* Mn2Ni3Pd3 [Pmmm]: r2SCAN (remark: metallic, and in good metals electrons carry most of the heat) K/μ 2.19, speed of longitudinal sound waves 5.35 km/s, transverse sound velocity 2.85 km/s, mean acoustic wave velocity 3.18 km/s, T_D 402 K, glass limit of κ_lat 1.1 W m⁻¹ K⁻¹